Calculated properties

compound & case & theory & remark & thermochemical threshold E$_{th}$(0 K) [eV] \\
\hline
gas-phase ion-pair formation e⁻ + ZnCl(OEt) → ZnCl⁻ + OEt⁺ (rearranged) + e⁻ & - & B2GP-PLYP-D3(BJ)//ωB97X-D3(BJ) & not checked against measurements & 7.71 \\
gas-phase dissociative electron attachment e⁻ + Ru(MeCp)(dmpd) → Ru(dmpd) + MeCp⁻ & dmpd: 2,4-dimethylpentadienyl & PBE0-D3(BJ)//ωB97X-D3(BJ) & not checked against measurements & 3.67 \\
O-atom loss on electron ionization of gaseous MnOCl (products: MnCl⁺ + O + 2 e⁻) & - & B2GP-PLYP-D3(BJ)//ωB97X-D3(BJ) & not checked against measurements & 11.62 \\
the gas-phase dissociative electron attachment e⁻ + RuBr → Ru⁻ + Br & - & PBE0-D3(BJ)//ωB97X-D3(BJ) & not checked against measurements; an atom's spin-orbit lowering may be too small & 2.47 \\
the gas-phase dissociative electron attachment e⁻ + SiH2(AsH3) → SiH2⁻ + AsH3 & - & B2GP-PLYP-D3(BJ)//ωB97X-D3(BJ) & not checked against measurements & -0.20 \\
gas-phase dissociative electron attachment e⁻ + GaMe3(NMe3) → GaMe3⁻ + NMe3 & - & PBE0-D3(BJ)//ωB97X-D3(BJ) & not checked against measurements & 0.95 \\
gas-phase ion-pair dissociation e⁻ + TiH$_{3}$(SH) → TiH$_{2}$(SH)⁺ (rearranged) + H⁻ + e⁻ & - & ωB97M-V//ωB97X-D3(BJ) & not checked against measurements; unsure, as CCSD(T) disagrees & 8.60 \\
gas-phase ion-pair formation e⁻ + nacnac → CH3NCCHC(CH3)NCH3⁺ + CH3⁻ + e⁻ & parent molecule: the neutral radical of the N,N'-dimethyl-2,4-pentanediiminato ligand & B2GP-PLYP-D3(BJ)//ωB97X-D3(BJ) & not checked against measurements; spin-contaminated & 8.83 \\
gas-phase ion-pair formation e⁻ + GeMe3(iPr) → GeMe2(iPr)⁺ + CH3⁻ + e⁻ & - & r2SCAN-D4//ωB97X-D3(BJ) & not checked against measurements & 9.54 \\
neutral loss of OH on electron ionization of gaseous Sc(OH)$_{2}$ (products: Sc(OH)⁺ + OH + 2 e⁻) & - & CCSD(T)//ωB97X-D3(BJ) & not checked against measurements & 11.70 \\
H⁻ + IrO⁺ ion-pair channel of gas-phase Ir(O)H under electron impact & - & CCSD(T)//ωB97X-D3(BJ) & not checked against measurements; some of this molecule's thresholds have a large triples correction & 11.68 \\
the gas-phase ion-pair formation e⁻ + Ru(CO)3(PH3) → Ru(CO)3⁻ + PH3⁺ + e⁻ & - & r2SCAN-D4//ωB97X-D3(BJ) & not checked against measurements & 9.28 \\
gas-phase dissociative electron attachment e⁻ + BH2(NEt2) → BH(NEt2) + H⁻ & - & ωB97M-V//ωB97X-D3(BJ) & not checked against measurements & 3.81 \\
gas-phase dissociative ionization e⁻ + InH(OiPr) → InH⁺ + OiPr + 2 e⁻ & - & B2GP-PLYP-D3(BJ)//ωB97X-D3(BJ) & not checked against measurements & 9.90 \\
the gas-phase dissociative electron attachment e⁻ + GaH(OH)2 → GaH(OH)⁻ + OH & - & PBE0-D3(BJ)//ωB97X-D3(BJ) & not checked against measurements & 2.97 \\
gas-phase electron-impact dissociative ionization BF$_{2}$Cl + e⁻ → F⁺ + BFCl + 2e⁻ & - & r2SCAN-D4//ωB97X-D3(BJ) & not checked against measurements & 24.57 \\
dissociative attachment process e + CHFClI → Cl⁻ + CHFI in the gas phase & - & B2GP-PLYP-D3(BJ)//ωB97X-D3(BJ) & not checked against measurements & -0.18 \\
neutral loss of CO on electron ionization of gaseous Ni(CO)$_{2}$ (products: Ni(CO)⁺ + CO + 2 e⁻) & - & PBE0-D3(BJ)//ωB97X-D3(BJ) & not checked against measurements & 9.27 \\
gas-phase dissociative electron attachment e⁻ + EtC≡CEt → CH3CH2CCCH2⁻ + CH3 & parent molecule: 3-hexyne & B2GP-PLYP-D3(BJ)//ωB97X-D3(BJ) & not checked against measurements & 2.51 \\
EI fragmentation PdO(OH) + e⁻ → [OH]⁺ + PdO + 2e⁻ (gas phase) & - & B2GP-PLYP-D3(BJ)//ωB97X-D3(BJ) & not checked against measurements & 15.62 \\
EI fragmentation CF$_{3}$CF$_{2}$CH$_{3}$ + e⁻ → [CH$_{3}$]⁺ + C$_{2}$F$_{5}$ + 2e⁻ (gas phase) & parent molecule: 1,1,1,2,2-pentafluoropropane & r2SCAN-D4//ωB97X-D3(BJ) & - & 14.02 \\
gas-phase dissociative electron attachment e⁻ + GaH2(NHMe) → GaH2 + NHMe⁻ & - & CCSD(T)//ωB97X-D3(BJ) & not checked against measurements & 3.34 \\
the gas-phase ion-pair formation e⁻ + RuMe3 → RuMe2⁺ + CH3⁻ + e⁻ & - & PBE0-D3(BJ)//ωB97X-D3(BJ) & not checked against measurements & 9.74 \\
gas-phase DEA reaction GeF(OH) + e⁻ → Ge(OH)⁻ + F & - & B2GP-PLYP-D3(BJ)//ωB97X-D3(BJ) & not checked against measurements & 5.11 \\